Computed values

Q: What does GFN1-xTB (tight binding) give for As$_{5}$Ga$_{6}$Sb in P3m1, trigonal?
A: The elastic constant C44 is 21.77 GPa, the Poisson's ratio (Hill average) is 0.334, the Vickers hardness (empirical estimate) is 3.174 GPa, the longitudinal speed of sound in a polycrystal is 4.072 km/s, the transverse speed of sound in a polycrystal is 2.034 km/s and the elastic Debye temperature is 232.6 K.

Task: estimate the r²SCAN result for As$_{2}$GaIn$_{2}$Sb in Cm, monoclinic (under biaxial strain of +0.8% in the (100) plane).
Answer: energy relative to the unstrained cell 1.246 meV/atom and mean in-plane stress, positive in tension 0.895 GPa

Task: estimate the LDA result for ordered Ge$_{1.5}$Si$_{1.5}$N$_{4}$ in Cc, monoclinic (under biaxial strain of -1.2% in the (001) plane) (remark: doubtful).
Answer: hole mass (harmonic mean over directions) 1.477 m_e

Q: What does GGA-PBEsol give for ordered TiNbSi$_{1.25}$Ge$_{0.75}$ in Pm, monoclinic (uniaxially strained by +1.5% along [100])?
A: The volume is 15.4 Å³ per atom.